Calculated properties

Formula & Space group & System & Theory & Remark & Result \\
\hline
BaNa2GeSSe3 & P1 & - & BEEF-vdW & - & hole eff. mass (directional harmonic avg.) 1.092 m_e \\
ordered Zn$_{0.25}$Hg$_{0.75}$S & R3m, #160 & - & evGW0@r2SCAN & - & calculated bandgap energy 0.68 eV \\
TeS & P1, #1 & at 0.5 GPa & PBEsol & - & lattice parameter along the a axis 4.009 Å; b-axis length 4.113 Å; lattice constant c 10.49 Å; ρ 5.235 g/cc; mean nearest-neighbor separation 2.389 Å; longest S–X distance (X = first-shell neighbor) 2.548 Å \\
InGaTeS & Pm & Pm order with 0% unlike pairs & HSE06+D3 & - & E$_{rel}$ (reference: Pm ordering, 100% unlike pairs) 7.456 meV per atom \\
W & Im-3m & -0.5% uniaxial strain along [110] & EAM (force field) & - & energy difference ΔE with respect to the unstrained lattice 0.498 meV per atom; axial stress under uniaxial loading (tensile positive) -2.065 GPa \\
WCo$_3$Si$_4$ & R3, #146 & - & r2SCAN & - & density of states within about 0.2 eV of the Fermi energy 0.706 states/eV per atom \\
ordered TiS$_{0.5}$Se$_{1.5}$ & - & 2D slab & r2SCAN & - & E$_{form}$ -1.34 eV per atom \\
SnGeSi$_2$O$_8$ & Pm, #6 & on the lattice of TiGeSi2O8 & PBEsol & - & conduction-band effective mass 0.38 m_e \\
HfTa$_2$Pt$_2$S$_{10}$ & C2/m, #12 & - & rev-vdW-DF2 & - & V/N 19.9 Å3/atom \\
PbSnCdSe3 & I4mm & on the lattice of PbSnZnSe3 & HSE06 & - & calculated bandgap energy 0.00 eV \\
ordered Ge$_{0.875}$Si$_{0.125}$ & P$\bar{4}$3m, #215 & - & MACE-MPA-0 (machine-learned potential) & - & E$_{form}$ 0.00 eV per atom \\
Sr$_4$Au$_6$AlGa & Fmm2, #42 & - & r2SCAN & - & calculated bandgap energy 0.00 eV \\
TlCoCl3 & P63/mmc & spins 90° spiral & WC & - & calculated bandgap energy 0.00 eV \\
C$_{12}$H$_{16}$CdN$_2$O$_8$ & C2/m, #12 & at 1.5 GPa & HSE06+D3(BJ) & - & calculated lowest direct band-gap energy E$_{dir}$ 4.894 eV \\
Pt5Al6 & Immm & - & HSE06 & - & density of states within about 0.4 eV of the Fermi energy 0.261 states/eV per atom \\
SrMnIn3 & Pm-3m & +1% uniaxial strain along [001] & PBEsol & - & net spin moment 0.00 μ_B/atom \\
Ta$_4$MoFe$_3$ & I4/mmm, #139 & - & PBEsol & - & ρ 14.15 g/cc; mean nearest-neighbor separation 2.652 Å; lattice parameter along the a axis 4.344 Å; lattice constant c 24.56 Å; Mo-site bond length averaged over the 8 nearest neighbours 2.680 Å \\
Ga5Al2P3Sb4 & R3m & +3% biaxial strain in the (0001) plane, other dimensions held & vdW-DF2 & - & energy difference ΔE with respect to the unstrained lattice 15.56 meV per atom; ⟨σ$_∥$⟩ (tension positive) 2.783 GPa \\
Ca$_2$CdPSb & Cmc2$_1$, #36 & +1% uniaxial strain along [100] & GLLB-SC & - & calculated lowest direct band-gap energy E$_{dir}$ 1.561 eV \\
SnC & P6$_3$mc, #186 & +1.6% uniaxial strain along [11-20], other dimensions held & r2SCAN & - & conduction-band effective mass 0.09 m_e \\
Ta2Co2AlAs & Ama2 & - & r2SCAN & doubtful & conduction-band effective mass 2.05 m_e \\
ordered GeS$_{1.5}$Se$_{0.5}$ & Pm, #6 & - & LDA & doubtful: it includes the strain energy of another functional's geometry & E$_{form}$ -0.31 eV per atom \\
ZrTiIr6 & Fm-3m & - & revTPSS & - & calculated bandgap energy 0.00 eV \\
NbW7 & P4/mmm & at 12 GPa & LDA & - & density of states within about 0.2 eV of the Fermi energy 0.379 states/eV per atom \\